WMn2Si [Fm-3m]
functional: WC
calculated band gap: 0.00 eV

MoReSe4 [Pmmn], sheet, 1 layer
functional: HISS
calculated band gap: 0.00 eV

FeAlGe (iron aluminum germanide) [P4/nmm]
functional: r2SCAN+rVV10
calculated band gap: 0.00 eV

Rb8K4AsP3 [Imm2]
functional: PBEsol
remark: doubtful: the gap is so narrow that the bands may be crossed or inverted
calculated band gap: 0.03 eV

In2Ga2Se5Te [Cm], two-dimensional crystal, number of layers: 2
functional: HISS
calculated band gap: 0.47 eV

Mn2Fe5Co [I4mm], (100) surface, 7.9 Å film
functional: HSE06
calculated band gap: 0.00 eV

NiAg2Cu4 [R3m]
functional: HSE06
calculated band gap: 0.00 eV

ordered In0.75Ga0.25Se [Cm]
functional: B3LYP
calculated band gap: 1.39 eV

KTlO [C2/m], (010) surface, 5.4 Å film
functional: HSE06
calculated band gap: 1.52 eV

Cd2SiGeP2As2 [P1]
functional: LAK
calculated band gap: 1.58 eV

calcium titanium trioxide (CaTiO3) [R-3]
functional: HSE06
calculated band gap: 5.48 eV
observed: CaTiO3 (Pnma): band gap = 3.6 eV (approximate)

Rb2CuAuCl6 [I4/mmm], (100) surface, 10.5 Å film
functional: HSE06
calculated band gap: 1.57 eV

CaAg2Se2 (calcium silver selenide) [P-3m1]
functional: PBEsol
calculated band gap: 0.47 eV

Ba2NiP (barium nickel phosphide) [R3m], (11-20) facet, d_slab = 6.1 Å
functional: HSE06
calculated band gap: 0.00 eV

Ti2NbSi2 (titanium niobium silicide) [P4/mbm]
functional: LDA
calculated band gap: 0.00 eV

FeCoNi3 [Cm]
functional: r2SCAN
calculated band gap: 0.00 eV

HfWS4 (hafnium tungsten sulfide) [P2_1], (100) facet, d_slab = 5.6 Å
functional: HSE06
calculated band gap: 0.00 eV

Ca-Mg-Cu compound CaMg2Cu4 [I4/mmm], (100) facet, d_slab = 6.6 Å
functional: r2SCAN+rVV10
calculated band gap: 0.00 eV

Ta-Ni-Cu compound TaNi6Cu5 [P2/m]
functional: HSE06
calculated band gap: 0.00 eV

TaNbNi [Fddd], (100) surface, 6.3 Å film
functional: SG4
calculated band gap: 0.00 eV

LaCoSb2 (lanthanum cobalt antimonide) [P4/nmm], (100) facet, d_slab = 10.9 Å
functional: HSE06
calculated band gap: 0.00 eV

PbFe2SnO6 [Pmn21], (010) surface, 11.0 Å film
functional: HSE06
remark: not the ground state; doubtful
calculated band gap: 1.98 eV

ScTaN2 (scandium tantalum nitride) [P6_3/mmc], (11-20) facet, d_slab = 6.1 Å
functional: PBEsol
remark: doubtful: the gap is so narrow that the bands may be crossed or inverted
calculated band gap: 0.02 eV

Cr-Ni compound CrNi5 [P4/mmm]
functional: HSE06
calculated band gap: 0.00 eV